HgZr₂N (Cmcm), on the lattice of Zr2ZnN by HISS => density of states within about 0.2 eV of the Fermi energy 0.288 states/eV per atom
half-Heusler PdZrGe by SevenNet-0+D3(BJ) (machine-learned potential) => B_0 141 GPa